DFT results

tetragonal TaNbC2 (#123) | r2SCAN meta-GGA | ΔHf: -0.72 eV per atom